Calculated properties

Formula & Symmetry & System & Functional & Remark & Result & lab value \\
\hline
CoKCl3 & No. 194 & - & vdW-DF2 & - & density of electronic states g(E) within roughly 0.2 eV on either side of the Fermi level 0.819 states/eV per atom; spin polarisation near the Fermi level -98.24 %; largest local spin magnetic moment μ_spin 2.475 μB & - \\
PtTa & No. 51 & (001) facet, 10.0 Å thick film & r²SCAN+rVV10 & - & computed bandgap 0.00 eV & bulk PtTa (phase not stated): band gap = 0 eV (a metal, no gap) \\
alpha-FeSi2 & - & (101) facet, 7.1 Å thick film & SG4 & doubtful: it includes the strain energy of another functional's geometry & surface formation energy 2.02 J/m² & - \\
In7N3P3As & Cm & Si substituting for In (site 1 of 7), 7.14% Si & HSE06 hybrid DFT & - & density of electronic states g(E) within roughly 0.4 eV on either side of the Fermi level 0.098 states/eV per atom & - \\
Ir3Zn7 & P-1 & Al substituting for Zn (site 4 of 4), 1 in 21 & HSE06 hybrid DFT & - & density of electronic states g(E) within roughly 0.4 eV on either side of the Fermi level 0.245 states/eV per atom & - \\
AlAgTe2 & No. 122 & rhodium substitutional on aluminum (Rh_Al), substituted fraction x = 1/8 & r²SCAN+D3(BJ)-ATM & - & net magnetic moment of the simulation cell (spin only) 2 μB; largest local spin magnetic moment μ_spin 1.042 μB & - \\
Al4Ga4As7Sb & No. 8 & neutral aluminum vacancy (V_Al) (site 1 of 4), 32-atom supercell, elemental reference states & DFT (PBEsol) & doubtful & ΔEf 3.45 eV & - \\
Fe8Co7Ni & I4/mmm & neutral Co vacancy (site 4 of 4), 32-atom cell & r2SCAN meta-GGA & - & average nearest-neighbor outward relaxation at the defect site -0.081 angstrom; largest displacement magnitude among host-lattice atoms 0.083 angstrom & - \\
AlZnAsS & No. 160 & (11-20) facet, 3.9 Å thick film & HSE06 hybrid DFT & - & ionization potential 6.39 eV & - \\
BeO & No. 176 & (0001) facet, 8.3 Å thick film & r2SCAN meta-GGA & - & electron affinity 1.16 eV & BeO (P63mc): electron affinity = 1.5 eV \\
Pb2SrF6 & No. 71 & - & DFT-LDA & - & computed Eg^dir 4.570 eV & - \\
NiPd2Pt2Fe5 & No. 99 & - & SevenNet-0 (machine-learned potential) & - & minimum optical phonon frequency ω_min at the Γ point (imaginary modes negative) 40.43 cm^-1 & - \\
Pt2VS6 & No. 164 & chromium substitutional on vanadium (Cr_V), substituted fraction x = 1/4 & rVV10 & - & density of electronic states g(E) within roughly 0.4 eV on either side of the Fermi level 0.344 states/eV per atom; spin polarisation near the Fermi level 66.67 %; net magnetic moment of the simulation cell (spin only) 5.569 μB; largest local spin magnetic moment μ_spin 2.638 μB & - \\
Na2Sb2SeS3 & Pm & - & LAK & doubtful: it includes the strain energy of another functional's geometry & ΔHf -0.74 eV/atom & - \\
AlGa2InP4 & No. 156 & - & BLYP+D3(BJ) & - & computed Eg^dir 1.090 eV & - \\
AgCuCs4As2 & No. 12 & - & HSE06 hybrid DFT & - & Ag–neighbour distance averaged over the 2 closest atoms 2.540 angstrom; Cu–neighbour distance averaged over the 2 closest atoms 2.356 angstrom & - \\
Rh2O3(II)-type Al2O3 & - & palladium substitutional on aluminum (Pd_Al), substituted fraction x = 1/16 & HISS & - & computed widest band gap in the vicinity of the Fermi level 3.488 eV; computed energy separation between the highest filled and lowest empty states 3.488 eV; net magnetic moment of the simulation cell (spin only) 1 μB; largest local spin magnetic moment μ_spin 0.626 μB & undoped Al2O3 (α (sapphire), R-3c): band gap = 8.8 eV \\
Sn2Ir2Ca & No. 129 & neutral iridium vacancy (V_Ir) (4-fold site), cell size N_atoms = 30 & HSE06 hybrid DFT & - & density of electronic states g(E) within roughly 0.4 eV on either side of the Fermi level 0.394 states/eV per atom & - \\
YSc3Al4N8 & Cm & P substituting for N (site 5 of 8), 12.5% P & evGW0@PBEsol & - & computed widest band gap in the vicinity of the Fermi level 2.256 eV; computed energy separation between the highest filled and lowest empty states 2.256 eV & - \\
Sn3In8 & No. 12 & (110) facet, 4.3 Å thick film & HSE06 hybrid DFT & doubtful: it includes the strain energy of another functional's geometry & surface formation energy 0.44 J/m² & - \\
PdZr3Hf3Sb2 & No. 157 & neutral hafnium vacancy (V_Hf), cell size N_atoms = 27 & r2SCAN meta-GGA & - & largest displacement magnitude among host-lattice atoms 0.257 angstrom & - \\
Ag3InSn2 & Cmcm & - & DFT (PBEsol) & - & mean atomic volume 21.6 A^3/atom & - \\
RhSb2 & P21/c & (001) surface, 12.0 Å film & vdW-DF3-opt2 & - & workfunction 4.75 eV & - \\
HfTa2Si2 & P4/mbm & neutral Hf vacancy, 30-atom cell & DFT (PBEsol) & - & density of electronic states g(E) within roughly 0.4 eV on either side of the Fermi level 0.356 states/eV per atom & - \\
InMg2Ca8 & No. 44 & (010) facet, 8.8 Å thick film & HSE03 & - & workfunction 2.88 eV & - \\
Fe3Sc2Si & No. 194 & arsenic substitutional on silicon (As_Si), substituted fraction x = 1/6 & r2SCAN meta-GGA & - & cell length a 5.007 angstrom; c 8.084 angstrom; average distance from the impurity site to the 6 nearest atoms 2.545 angstrom; relative change in volume per atom 0.502 % & - \\
InMoO4 & No. 14 & nitrogen substitutional on oxygen (N_O) (site 1 of 4), substituted fraction x = 1/32 & r2SCAN meta-GGA & - & computed energy separation between the highest filled and lowest empty states 0.356 eV & - \\
Sn2HfBaO7 & No. 5 & - & HSE06 hybrid DFT & - & mean atomic volume 16.1 A^3/atom & - \\
CaSrSiO4 & No. 11 & neutral silicon vacancy (V_Si), 28-atom supercell, elemental reference states & AM05 & doubtful: it includes the strain energy of another functional's geometry & ΔEf 11.03 eV & - \\
SnSc5Te5 & No. 12 & - & r2SCAN meta-GGA & - & cell length a 13.12 angstrom; lattice parameter b 5.883 angstrom; c 8.275 angstrom; mass density 5.377 g/cc; mean NN distance 2.909 angstrom; lattice angle β of the conventional cell 108.4 ° & - \\
In5AlSb6 & P-4m2 & - & HSE06 hybrid DFT & - & computed widest band gap in the vicinity of the Fermi level 0.552 eV; computed energy separation between the highest filled and lowest empty states 0.552 eV & - \\
VNb2Ta2N5 & No. 187 & neutral vanadium antisite on the tantalum site, cell size N_atoms = 40 & r²SCAN+D3(BJ)-ATM & - & density of electronic states g(E) within roughly 0.4 eV on either side of the Fermi level 0.120 states/eV per atom & - \\